formula & system & method & remark & result \\
\hline
the reactant complex of the gas-phase oxidative addition Ir(C2H4)(acac) + CH3OH → IrH(C2H4)(CH3O)(acac) & singlet; acac: acetylacetonate & PBE0-D3(BJ)//ωB97X-D3(BJ) & not checked against measurements & enthalpy at 298 K relative to the separated reactants -118.7 kJ/mol \\
CaO in the rock-salt structure with Sr occupying 8 of the 16 Ca sites in the cell & single SQS, zero stress, space group P1 & GGA-PBEsol & not checked against measurements & lowest zone-center optical phonon (32-atom cell, no LO-TO splitting) 114 cm-1; highest zone-center optical phonon (32-atom cell, no LO-TO splitting) 466 cm-1 \\
S/RuAl(110) (Al–Ru-terminated surface) & 1.3 sulfur atoms per square nanometre, energetically most favourable site & rev-vdW-DF2 & - & vibrational frequency of S in the fixed host (lowest of three modes) 128 cm⁻¹; vibrational frequency of S in the fixed host (middle of three modes) 252 cm⁻¹; vibrational frequency of S in the fixed host (highest of three modes) 323 cm⁻¹ \\
Si(100)-(2×1) with the dangling bond of each dimer atom saturated by H & band of the wag of BH2 bonded to B (mixed with the wag of H bonded to two B; torsion of BH2 bonded to B; one mode per cell) at the reacting site after the step Si-H* + B2H6 → Si-B2H5* + H2, cell area 1.2 nm² & GGA-PBEsol & the product may have lower forms & harmonic wavenumber 867 cm-1 \\